{"formula": "Ir5Sn7", "sg": "I4mm", "case": "substitutional gallium on the tin site (Ga_Sn) (site 2 of 3), 1 in every 21 substituted", "xc": "r2SCAN", "a-axis lattice constant [Å]": 8.559, "c-axis lattice parameter [Å]": 6.478, "mean distance between the dopant and its 10 nearest neighbours [Å]": 2.938, "lattice volume change on a per-atom basis [%]": -0.796}
{"formula": "CsNaTlBi", "sg": "R3m", "case": "substitutional tin on the bismuth site (Sn_Bi), 1 in every 8 substituted", "xc": "DD-r²SCANH", "calculated widest gap in the density of states around E_F [eV]": 0.270, "total spin magnetic moment of the cell [μ_B]": 1, "maximum local spin moment [μ_B]": 0.230}
{"formula": "Sr2B2S5", "sg": "P1", "case": "Sb substituting for S (site 5 of 5), 1 in 20", "xc": "HSE06", "substitution energy E_sub [eV]": 3.5}
{"formula": "TaCu2", "sg": "P6/mmm", "case": "(11-20) surface, 10.5 Å thick film", "xc": "rev-vdW-DF2", "vacuum work function [eV]": 5.2}
{"formula": "Y2VO5", "sg": "C2/c", "case": "substitutional calcium on the vanadium site (Ca_V), 1 in every 4 substituted", "xc": "revM06", "calculated gap between the highest occupied and lowest unoccupied levels [eV]": 4.850, "total spin magnetic moment of the cell [μ_B]": 1, "maximum local spin moment [μ_B]": 0.983}
{"formula": "Mg15Rh3CuHg2", "sg": "C2/m", "xc": "r2SCAN", "calculated band gap [eV]": 0.0}
{"formula": "NbVRh2In", "sg": "I4mm", "xc": "vdW-DF-cx", "remark": "doubtful: it includes the strain energy of another functional's geometry", "V2Rh2In–Nb2Rh2In mixing energy (I4/mmm endmembers as reference) [meV atom⁻¹]": 17.94}
{"formula": "L12 TiPt3", "sg": "Pm-3m", "xc": "PBEsol+DMFT", "largest persistent d-electron local moment in the paramagnet [μ_B]": 0.106, "max. instantaneous d moment [μ_B]": 1.554}
{"formula": "Zn2Y3InGe2N8", "sg": "C2", "xc": "PBEsol", "orientationally averaged effective hole mass (harmonic average) [m_0]": 2.646, "optical transition energy (median) [eV]": 5.446, "ZnY2GeN4–ZnIn2GeN4 mixing energy (I-42m endmembers as reference) [meV atom⁻¹]": -3.595}
{"formula": "CaAu2In2", "sg": "P-1", "case": "Tl substituting for In (5-fold site), 1 in 12", "xc": "PBEsol", "density of electronic states g(E) within roughly 0.4 eV on either side of the Fermi level [states/eV per atom]": 0.307}
{"formula": "SrMgAuAg", "sg": "R3m", "case": "(11-20) surface, 7.0 Å thick film", "xc": "r2SCAN", "average distance from each atom to its closest neighbor [Å]": 2.852, "film thickness measured between the outermost atomic centers [Å]": 4.732, "minimum distance between any two atoms [Å]": 2.665}
{"formula": "TaNb2Ge2", "sg": "P4/mbm", "case": "(100) surface, 3.4 Å thick film", "xc": "WC", "density of electronic states g(E) within roughly 0.2 eV on either side of the Fermi level [states/eV per atom]": 1.043}
{"formula": "ScPtAl", "sg": "Pnma", "case": "(001) surface, 7.5 Å film", "xc": "r2SCAN", "vacuum work function [eV]": 3.6}
{"formula": "BeZn2SeTe2", "sg": "P3m1", "case": "(11-20) surface, 6.1 Å thick film", "xc": "r2SCAN", "calculated E_g^dir [eV]": 2.293}
{"formula": "K3OBr", "sg": "P4/mbm", "case": "(101) surface, 10.6 Å film", "xc": "SCAN+rVV10", "electron affinity [eV]": 0.9}
{"formula": "TaPt5", "sg": "Cmmm", "case": "(100) surface, 9.8 Å thick film", "xc": "r²SCAN+SOC", "vacuum work function [eV]": 5.2}
{"formula": "NiAlSn", "sg": "F-43m", "case": "neutral Ni vacancy, 24-atom cell", "xc": "r2SCAN", "density of electronic states g(E) within roughly 0.4 eV on either side of the Fermi level [states/eV per atom]": 0.329}
{"formula": "Sc4CoPd2Zn", "sg": "R-3m", "case": "(10-10) surface, 5.3 Å thick film", "xc": "r2SCAN", "average distance from each atom to its closest neighbor [Å]": 2.583, "film thickness measured between the outermost atomic centers [Å]": 4.304, "minimum distance between any two atoms [Å]": 2.365}
{"formula": "WMo3", "sg": "Pm-3n", "case": "neutral vacant tungsten site (Va_W), supercell size: 32 atoms, chemical potential limit: W-rich", "xc": "PBEsol", "defect formation enthalpy ΔH_f [eV]": 3.3}
{"formula": "Y3PtAl3Ge2", "sg": "P-62m", "xc": "MACE-MPA-0 (machine-learned potential)", "average volume per atom [A^3/atom]": 20}
{"formula": "K2NiF4-type Ca2SiO4", "sg": "I4/mmm", "case": "Mg substituting for Ca, 1 in 10", "xc": "DD-RSH-CAM", "calculated widest gap in the density of states around E_F [eV]": 8.119, "calculated gap between the highest occupied and lowest unoccupied levels [eV]": 8.119}
{"formula": "La3Pt2Si4", "sg": "C2/m", "case": "neutral La vacancy (site 1 of 2), 27-atom cell, from the pure elements", "xc": "OFR2", "remark": "doubtful: it includes the strain energy of another functional's geometry", "defect formation enthalpy ΔH_f [eV]": 4.6}
{"formula": "Ni3Sn2Sb", "sg": "Cmcm", "case": "(100) surface, 17.7 Å thick film", "xc": "HSE06", "vacuum work function [eV]": 4.6}
{"formula": "Hf2Zr2SnS10", "sg": "C2/m", "case": "two-dimensional structure, 1-layer", "xc": "HSE06+D3(BJ)", "electron band mass [m_0]": 0.44}
{"formula": "Fe3Al2Si3", "sg": "P-1", "case": "Br substituting for Si (6-fold site), 1 in 12", "xc": "rMS-RPBEl", "calculated gap between the highest occupied and lowest unoccupied levels [eV]": 0.101}
{"formula": "Ba2As3P3", "sg": "Cm", "xc": "r2SCAN", "orientationally averaged effective hole mass (harmonic average) [m_0]": 0.642, "G_H [GPa]": 23.42, "E_VRH [GPa]": 59.24, "BaP3–BaAs3 mixing energy (C2/m endmembers as reference) [meV atom⁻¹]": 37.30, "polycrystalline Poisson's ratio ν (Hill average)": 0.265, "longitudinal sound velocity v_l (polycrystalline) [km/s]": 3.989}
{"formula": "LaRhAl5", "sg": "P4/mmm", "xc": "PBEsol+DMFT", "largest persistent d-electron local moment in the paramagnet [μ_B]": 0.010, "max. instantaneous d moment [μ_B]": 1.106}
{"formula": "U2Ir2Sn", "sg": "P4/mbm", "xc": "HSE06", "density of electronic states g(E) within roughly 0.4 eV on either side of the Fermi level [states/eV per atom]": 0.558, "electron spin polarization in an energy window around E_F [%]": 23.89, "maximum local spin moment [μ_B]": 1.901}
{"formula": "Bi2O2Se (bismuth oxyselenide)", "sg": "I4/mmm", "case": "substitutional indium on the bismuth site (In_Bi), In doping level: 10%", "xc": "HSE06", "a-axis lattice constant [Å]": 3.857, "c-axis lattice parameter [Å]": 12.23, "mean distance between the dopant and its 4 nearest neighbours [Å]": 2.265, "lattice volume change on a per-atom basis [%]": -1.075}
{"formula": "Cd2SnPbP3Sb", "sg": "P1", "xc": "r2SCAN", "Cd2Sn2P3Sb–Cd2Pb2P3Sb mixing energy (C2 endmembers as reference) [meV atom⁻¹]": 0.193}
{"formula": "SrCuGe", "sg": "I41md", "case": "(110) surface, 7.6 Å film", "xc": "vdW-DF3-opt1", "remark": "doubtful: it includes the strain energy of another functional's geometry", "γ_surf [J/m^2]": 1.0}
{"formula": "YGe", "sg": "Pnma", "case": "(100) surface, 11.8 Å thick film", "xc": "LDA", "density of electronic states g(E) within roughly 0.2 eV on either side of the Fermi level [states/eV per atom]": 0.672}